Computed values

Crystal  Space group  System  expt.  Method  Remark  Result
CaMg5Cu2  Immm, #71  (100) surface, 10.2 Å thick  -  r²SCAN  doubtful  average DOS within approximately ±0.2 eV of the Fermi level 0.603 states/eV per atom
Rb2H2Te  C2/c  (010) surface, 11.8 Å film  -  LDA  -  VBM depth below vacuum 3.72 eV
FePt2Ga  I4/mmm, #139  neutral Ga antisite on the Fe site, supercell size: 32 atoms  -  PBEsol  -  average DOS within approximately ±0.4 eV of the Fermi level 0.741 states/eV per atom; near-EF spin polarization -67.09 %; total magnetic moment per cell 22.78 μ_B; maximum spin magnetic moment on a single atom 2.942 μ_B
LaB8  P6/mmm, #191  -  -  HSE06  -  ΔEf 0.64 eV atom⁻¹
MgO2  Pa-3  (110) surface, 3.4 Å film  -  HSE06  -  average nearest-neighbor distance ⟨dNN⟩ 1.619 Å; extent of the slab's atomic coordinates along the surface normal 2.483 Å; shortest interatomic distance 1.474 Å
CrTe3Se8  P-3m1, #164  -  -  rev-vdW-DF2  -  volume 25.2 Å³/atom
TaCr2  Fd-3m, #227  substitutional Bi on the Ta site, sublattice concentration 1/8  -  PBEsol  -  substitutional energy 2.32 eV
HfZrTi2S8  C2/m  sheet, 2 layers  -  HSE06+D3  -  cleavage energy Ecl 0.26 J m-2
TaMo3Se6Te2  Cm, #8  -  -  r²SCAN  -  average DOS within approximately ±0.4 eV of the Fermi level 0.364 states/eV per atom
ordered Hf0.5Ti1.5AlC  P3m1, #156  neutral Ti vacancy (site 1 of 3), 32-atom simulation cell, with respect to the elemental phases  -  PET-OMat-S (machine-learned potential)  -  energy of formation 5.30 eV
CsTlF2  C2/m, #12  -  -  r2SCAN+D4  doubtful: it includes the strain energy of another functional's geometry  ΔEf -2.39 eV atom⁻¹
ordered Sn0.5Ge0.5O  Pc, #7  -  -  SevenNet-0 (machine-learned potential)  doubtful: it includes the strain energy of another functional's geometry  ΔEf -1.29 eV atom⁻¹
CaIn2O4  Cmcm, #63  neutral Ca vacancy, supercell size: 28 atoms  -  DD-RSH-CAM  -  computed energy separation between the highest filled and lowest empty states 1.868 eV; total magnetic moment per cell 2 μ_B; maximum spin magnetic moment on a single atom 0.895 μ_B
BaWFeP2  I-4m2  -  -  vdW-DF2  -  ΔEf -0.59 eV atom⁻¹
Ni5Cu  P-6m2  (11-20) surface, 7.4 Å film  -  PBEsol  -  work function Φ 4.57 eV
Y3Ir2AgIn3  P-62m, #189  (10-10) surface, 6.6 Å thick  -  optB88-vdW  -  work function Φ 2.98 eV
AgCu2AsSe2S2  Fmm2, #42  -  -  HSE06  doubtful: it includes the strain energy of another functional's geometry  mixing enthalpy with respect to I-42m AgCu2AsS4 and I-42m AgCu2AsSe4 5.452 meV/atom
Cu2TeBr6  R-3, #148  atomically thin sheet, 2-layer stack  -  rVV10  -  computed direct gap Eg,dir 1.060 eV
CrCo3  -  (0001) surface slab, approx. thickness 8 Å, Ir instead of the outermost Co  -  LDA  doubtful  maximum spin magnetic moment on a single atom 0.000 μ_B
Ir2AuZn4  Cmmm, #65  neutral Ir vacancy, supercell size: 28 atoms  -  HSE06  -  average DOS within approximately ±0.4 eV of the Fermi level 0.216 states/eV per atom
CdIn2Se4  Fmm2, #42  substitutional Sc on the In site (site 2 of 2), sublattice concentration 1/8  undoped CdIn2Se4 (α, P-42m): band gap 1.51 eV (300 K, indirect, absorption)  vdW-DF3-opt1  -  computed maximum bandgap in the neighbourhood of the Fermi energy 0.903 eV; computed energy separation between the highest filled and lowest empty states 0.903 eV
Cs2NaCrF6  Fm-3m, #225  -  a = 8.706 Å (cubic elpasolite, high-pressure form)  HSE06  -  cell length a 8.760 Å; D_calc 4.493 g cm⁻³; average nearest-neighbor distance ⟨dNN⟩ 2.218 Å; shortest interatomic distance 1.930 Å
Fe3Pt2Ni  C2/m, #12  -  -  PET-OMat-S (machine-learned potential)  without LO-TO splitting  maximum zone-center phonon frequency (no LO-TO splitting) 263 1/cm
Sc3Hf3MnSe2  P-62m, #189  -  -  PBEsol  -  volume 18.6 Å³/atom
PtCuAl  F-43m, #216  (110) surface, 8.2 Å thick  -  HSE06  -  average DOS within approximately ±0.2 eV of the Fermi level 0.267 states/eV per atom
KRhSe2  R3m  (11-20) surface, 5.7 Å film  -  PBEsol  -  EA 3.36 eV
PdNi3GeSi3  R3, #146  substitutional Au on the Pd site, sublattice concentration 1/4  -  r²SCAN  -  cell length a 6.468 Å; cell parameter along the c axis 8.292 Å; average nearest-neighbor distance at the 13-coordinate dopant site 2.729 Å; volumetric strain based on volume per atom 1.438 %
Lu2ZrTiO7  Imma, #74  -  -  MACE-MPA-0 (machine-learned potential)  -  bulk modulus B 180 GPa
L21 TiCu2In  -  neutral In vacancy, supercell size: 32 atoms  -  r²SCAN  -  average outward displacement of the defect's nearest neighbors -0.362 Å; greatest distance moved by any host atom 0.362 Å
La2Ni4GeP3  Cmm2, #35  substitutional Se on the P site (site 3 of 3), sublattice concentration 1/9  -  MACE-MPA-0 (machine-learned potential)  -  substitutional energy 0.52 eV
MgLa2O4  Cmce, #64  (110) surface, 7.5 Å thick  -  HSE06  -  computed direct gap Eg,dir 4.355 eV
Al3BN2P2  P3m1, #156  (11-20) surface, 4.9 Å thick  -  r²SCAN  -  specific surface energy 0.94 J m-2